Ag₃PSe₄ [Pmn2₁], temperature: 300 by PET-MAD, anharmonic (SCPH), on a structure that the potential relaxed and DFT didn't -> lowest static frequency in the superlattice at 300 K by SCPH in a learned potential 19 cm⁻¹, static frequency of the softest mode that doubles the cell at 300 K by SCPH in a learned potential 19 cm⁻¹, anharmonicity σ, with zero-point motion, at 300 K by SCPH in a learned potential 0.32, vibrational free energy at 300 K by SCPH in a learned potential -51.2 meV per atom, temperature from which it is stable by SCPH in a learned potential 0.0 K, anharmonicity σ, without zero-point motion, at 300 K by SCPH in a learned potential 0.33